DFT results

CaLaMnNbO6 (P21), temperature: 300 by r2SCAN+U -> four-phonon contribution to the total scattering rate of heat-carrying phonons at 300 K (BTE, r2SCAN+U) 7.9 %, r2SCAN+U BTE phonon MFP at 50% thermal conductivity accumulation at 300 K 29.2 nm